DFT results

LuVPO (space group Pmma), (100) in-plane biaxial strain of +1% / DFT-HSE06 / first-shell Lu bond distance (max.): 2.121 Å / ε⊥ (normal to the (100) plane): -0.520 %
LuCu2Si (space group Cmcm), +1% biaxial strain in the (100) plane / DFT-r2SCAN / first-shell Lu bond distance (max.): 3.138 Å / ε⊥ (normal to the (100) plane): -0.810 %